DFT results

Experiment gives HfN (B1, Fm-3m) a formation enthalpy of -88.2 kcal/mol (298 K).
Task: estimate the vdW-DF-cx result for hexagonal hafnium nitride (HfN) [P63/mmc] (started as P63/mmc) (remark: doubtful: it includes the strain energy of another functional's geometry).
Answer: formation energy -1.97 eV/atom

Task: estimate the SevenNet-0 (machine-learned potential) result for monoclinic MnRh2Cu6 intermetallic [C2/m].
Answer: lowest Γ-point phonon frequency excluding acoustic modes (imaginary reported as negative) 103.8 cm⁻¹

Task: estimate the PET-OMat-S (machine-learned potential) result for K2ZnSe2 [Ibam].
Answer: bulk modulus K 21 GPa

Task: estimate the MS1 result for tetragonal potassium bismuth selenide (KBiSe2) [P4/mbm].
Answer: D(E) averaged from about 0.2 eV below to about 0.2 eV above E_F 0.573 states/eV per atom